[PBEsol on HSE06 geometries] a-Al₂O₃-coated a-SiO₂, interstitial O (charge 0; 0.4 Å into the amorphous SiO2 from the interface; nearest its centre are O at 0.0 Å, Si at 1.6 Å and Al at 1.7 Å) in a stack (remark: atoms' shifts narrowly missed their lab check; one small model of the interface; includes a wider rearrangement of the stack; atoms move off their sites; a lower structure may be missing): initial-state shift in the 1s binding energy of one oxygen atom caused by the defect centered 3.2 Å away = 0.07 eV, initial-state shift in the 1s binding energy of one oxygen atom caused by the defect centered 3.3 Å away = -0.23 eV, initial-state shift in the 2p binding energy of one silicon atom caused by the defect centered 3.5 Å away = -0.15 eV, initial-state shift in the 1s binding energy of one oxygen atom caused by the defect centered 3.5 Å away = 3.35 eV
[PBEsol on HSE06 geometries] a-ZrO₂-coated a-Al₂O₃, O vacancy (charge +2; 4.2 Å into the amorphous ZrO2 from the interface; nearest its centre are O at 1.6 Å, O at 1.8 Å and Zr at 2.0 Å) in a stack (remark: atoms' shifts narrowly missed their lab check; one small model of the interface; includes a wider rearrangement of the stack; atoms move off their sites): initial-state shift in the 1s binding energy of one oxygen atom caused by the defect centered 2.8 Å away = 0.20 eV, initial-state shift in the 3d binding energy of one zirconium atom caused by the defect centered 3.1 Å away = 0.11 eV, initial-state shift in the 1s binding energy of one oxygen atom caused by the defect centered 3.1 Å away = 0.23 eV, initial-state shift in the 1s binding energy of one oxygen atom caused by the defect centered 3.2 Å away = 0.12 eV, initial-state shift in the 1s binding energy of one oxygen atom caused by the defect centered 3.3 Å away = -0.09 eV, initial-state shift in the 1s binding energy of one oxygen atom caused by the defect centered 3.6 Å away = -0.01 eV